DFT results

formula & case & functional & remark & energy change from the isolated neutral site and gaseous HF to the final state [eV] \\
\hline
regular Si-O bond near the interface of HfSiO4 on Si(001) & 0.1 Å into the Si from interface 1, the upper (001) face of Si against HfSiO4, total charge 0, reaction: Si-O + HF → Si-F + H-O & RPBE & one path at one site in one model; the end is hardly a minimum; not checked against measurements & 1.87 \\